DFT results

* YGe<sub>2</sub> (space group I4<sub>1</sub>/amd), ISPIN = 1: r²SCAN mass density 5.99 g/cc, cohesion energy 4.53 eV atom⁻¹, D(E<sub>F</sub>) 0.325 per eV per atom
* KBa<sub>3</sub>Sn<sub>3</sub>Cl<sub>13</sub> (space group P3): HSEsol enthalpy of formation -1.91 eV atom⁻¹
* MnFeO<sub>2</sub>(OH)<sub>2</sub> (space group P2<sub>1</sub>): r²SCAN volume 8.3 Å3/atom
* Ca<sub>4</sub>FeO<sub>5</sub> (space group R-3m): r2SCAN+U+rVV10 mass density 3.84 g/cc
* Be<sub>2</sub>(SO<sub>4</sub>)F<sub>2</sub> (space group Fdd2): HSE06 calculated minimum direct band gap 9.11 eV
* TmLuO<sub>3</sub> (space group R32): r²SCAN mass density 9.48 g/cc, energy relative to competing phases 45 meV per atom
* Ni<sub>4</sub>Ta<sub>2</sub>O<sub>9</sub> (space group Pbcn): r2SCAN+U volume 10.6 Å3/atom
* MnSbF<sub>8</sub> (space group P2<sub>1</sub>): r2SCAN+U+rVV10 mass density 4.42 g/cc, energy relative to competing phases 4 meV per atom
* InOBr (space group Pmmn): HSE06 calculated minimum direct band gap 3.51 eV
* WB (space group P2<sub>1</sub>3): GGA-PBE net spin moment 0.00 μ_B/atom
* delta-MoC: r²SCAN shear modulus G 162 GPa, tensile modulus 422 GPa
* Ca<sub>3</sub>Fe<sub>2</sub>Si<sub>3</sub>O<sub>12</sub> (space group Ia-3d): r2SCAN+U compression modulus 155 GPa; vs experiment: bulk modulus 158.8 GPa (andradite, 298 K)
* CuGaBr4 (space group P-42c): HSE06+D3 calculated E<sub>gap</sub> 3.38 eV
* ZrFeBe<sub>2</sub> (space group R-3m), ISPIN = 1: r²SCAN mass density 5.70 g/cc, cohesion energy 4.51 eV atom⁻¹, D(E<sub>F</sub>) 0.66 per eV per atom
* KPd<sub>2</sub>SiTe<sub>4</sub> (space group I-42m): r²SCAN net spin moment 0.00 μ_B/atom
* ScMoB4 (space group R-3m): r²SCAN enthalpy of formation -0.70 eV atom⁻¹
* C15 CaAl<sub>2</sub> (space group Fd-3m): r²SCAN mass density 2.46 g/cc, energy relative to competing phases -31 meV per atom, cohesion energy 3.45 eV atom⁻¹, D(E<sub>F</sub>) 0.41 per eV per atom; vs experiment: density 2.405 g/cm³ (X-ray density)
* Cu<sub>2</sub>NiO<sub>3</sub> (space group C2/m): r²SCAN maximum atomic magnetic moment μ<sub>max</sub> 1.53 Bohr magnetons, net magnetization 0.00 T
* Mn<sub>3</sub>NiPd<sub>2</sub>As<sub>3</sub> (space group Amm2): r²SCAN net spin moment 0.00 μ_B/atom
* SrFe<sub>2</sub>O<sub>4</sub> (space group P2<sub>1</sub>/c): r2SCAN+U enthalpy of formation -2.16 eV atom⁻¹
* μ-Ta<sub>7</sub>Ni<sub>6</sub>: GGA-PBE net spin moment 0.00 μ_B/atom
* K<sub>10</sub>I<sub>9</sub> (space group C2/m): HSE06 calculated minimum direct band gap 1.66 eV
* BaBiNiRuO6 (space group R3): r²SCAN net spin moment 0.00 μ_B/atom
* LaB<sub>3</sub>O<sub>6</sub> (space group R3): GGA-PBE net spin moment 0.00 μ_B/atom
* K<sub>4</sub>VP<sub>2</sub>I<sub>2</sub> (space group P4<sub>2</sub>/m): r²SCAN mass density 2.24 g/cc, energy relative to competing phases 50 meV per atom, cohesion energy 3.00 eV atom⁻¹
* CuNi<sub>3</sub>O<sub>4</sub> (space group Cmmm): r²SCAN mass density 6.88 g/cc, energy relative to competing phases 40 meV per atom, cohesion energy 4.68 eV atom⁻¹
* Rh7Sb8 (space group C2/m): GGA-PBE net spin moment 0.00 μ_B/atom
* KLuP2S6 (space group P312): r²SCAN electronic contribution to the dielectric constant from r2SCAN 4.06
* Rb2GeBr6 (space group Fm-3m): HSE06+D3 calculated E<sub>gap</sub> 1.67 eV
* CeTlPb (space group P6<sub>3</sub>/mmc): GGA-PBE net spin moment 0.00 μ_B/atom
* Ba(IO<sub>3</sub>)<sub>2</sub> (space group Fdd2): GGA-PBE enthalpy of formation -1.03 eV atom⁻¹; vs experiment: Ba(IO3)2 (C2/c): formation enthalpy -1027 kJ/mol (298 K)
* CoFeS2 (space group Pccm): r2SCAN+rVV10 volume 17.6 Å3/atom